Calculated properties

Q: What does r²SCAN give for CaInAlS4 [Cmcm]?
A: The electrons per atom (filled shells, In 5s) is 0.9, the band centre from the valence band top (filled shells, In 5s) is -6.27 eV, the electrons per atom (filled shells, In 5p) is 1.5, the electrons per atom (filled shells, Al 3p) is 1.6, the electrons per atom (filled shells, S 3p) is 4.9 and the band centre from the valence band top (filled shells, S 3p) is -2.28 eV.

Task: estimate the r2SCAN+U result for BaZnMn2F8 [P2/m].
Answer: electrons per atom (filled shells, Ba 5p) 5.9, band centre from the valence band top (filled shells, Ba 5p) -10.69 eV, electrons per atom (filled shells, Zn 3d) 10, band centre from the valence band top (filled shells, Zn 3d) -4.36 eV, electrons per atom (filled shells, Mn 3d) 5.1 and band centre from the valence band top (filled shells, Mn 3d) -1.84 eV

Task: estimate the r²SCAN result for PdAu2Bi [F-43m].
Answer: electrons per atom (filled shells, Pd 4d) 9.4, band centre from the Fermi level (filled shells, Pd 4d) -2.68 eV, electrons per atom (filled shells, Au 5d) 9.7, band centre from the Fermi level (filled shells, Au 5d) -4.64 eV, electrons per atom (filled shells, Bi 6s) 1.9 and band centre from the Fermi level (filled shells, Bi 6s) -11.23 eV

Q: What does r2SCAN+U give for CuFeAlO4 [P21]?
A: The electrons per atom (filled shells, O 2p) is 5.2 and the band centre from the valence band top (filled shells, O 2p) is -3.37 eV.

Task: estimate the r²SCAN result for Fr3Au4 [Cmcm].
Answer: electrons per atom (filled shells, Au 5d) 9.8 and band centre from the Fermi level (filled shells, Au 5d) -4.07 eV

Task: estimate the r2SCAN+U result for Cu6IrO8Cl [Fm-3m].
Answer: electrons per atom (filled shells, Cu 3d) 9.2, band centre from the valence band top (filled shells, Cu 3d) -3.96 eV, electrons per atom (filled shells, Ir 5d) 6.5, band centre from the valence band top (filled shells, Ir 5d) -3.70 eV, electrons per atom (filled shells, O 2p) 5.0 and band centre from the valence band top (filled shells, O 2p) -4.37 eV

Q: What does r2SCAN+U give for CaBiNiO(PO4)2 [Pnma]?
A: The electrons per atom (filled shells, P 3p) is 1.0, the band centre from the Fermi level (filled shells, P 3p) is -5.84 eV, the electrons per atom (filled shells, O 2p) is 5.1 and the band centre from the Fermi level (filled shells, O 2p) is -3.56 eV.

Q: What does r2SCAN+U give for LiFeGe2O6 [C2/c]?
A: The electrons per atom (filled shells, Fe 3d) is 5.6, the band centre from the valence band top (filled shells, Fe 3d) is -5.54 eV, the electrons per atom (filled shells, Ge 4s) is 0.5, the band centre from the valence band top (filled shells, Ge 4s) is -7.51 eV, the electrons per atom (filled shells, Ge 4p) is 1.0 and the band centre from the valence band top (filled shells, Ge 4p) is -4.38 eV.

Q: What does r2SCAN+rVV10 give for C12H4Cl4O2 [P-1]?
A: The electrons per atom (filled shells, C 2p) is 2.5, the band centre from the valence band top (filled shells, C 2p) is -5.27 eV, the electrons per atom (filled shells, H 1s) is 0.7, the band centre from the valence band top (filled shells, H 1s) is -6.05 eV, the electrons per atom (filled shells, O 2p) is 4.5 and the band centre from the valence band top (filled shells, O 2p) is -3.35 eV.

Q: What does r²SCAN give for NiTeSe2 [R-3m]?
A: The electrons per atom (filled shells, Se 4p) is 4.4 and the band centre from the Fermi level (filled shells, Se 4p) is -3.61 eV.

Q: What does r²SCAN give for Pb2YbSbO6 [C2/m]?
A: The electrons per atom (filled shells, Yb 4f) is 13, the band centre from the valence band top (filled shells, Yb 4f) is -1.40 eV, the electrons per atom (filled shells, Sb 5s) is 0.7, the band centre from the valence band top (filled shells, Sb 5s) is -7.99 eV, the electrons per atom (filled shells, Sb 5p) is 1.1 and the band centre from the valence band top (filled shells, Sb 5p) is -4.74 eV.

Q: What does r²SCAN give for Zr4MoPd3 [P4/mmm]?
A: The electrons per atom (filled shells, Zr 4d) is 2.9, the band centre from the Fermi level (filled shells, Zr 4d) is -2.23 eV, the electrons per atom (filled shells, Mo 4d) is 5.4, the band centre from the Fermi level (filled shells, Mo 4d) is -1.62 eV, the electrons per atom (filled shells, Pd 4d) is 9.2 and the band centre from the Fermi level (filled shells, Pd 4d) is -3.81 eV.